DFT results

When ordered HfPtZn0.5Hg0.5 in C2/m, monoclinic is calculated with PBEsol, the lowest zone-center optical phonon frequency (negative if imaginary) is 55.44 cm^-1. When InZr4Sc in Cmmm, orthorhombic is calculated with HSEsol, the density of states within about 0.2 eV of the Fermi energy is 0.619 states/eV per atom. When ordered In0.75Ga0.25Sb in R-3m, rhombohedral is calculated with PBEsol, the formation energy from the elements is 0.02 eV atom⁻¹. When NbTiGe in P4/nmm, tetragonal is calculated with LDA (remark: doubtful: it includes the strain energy of another functional's geometry), the formation energy from the elements is -0.56 eV atom⁻¹.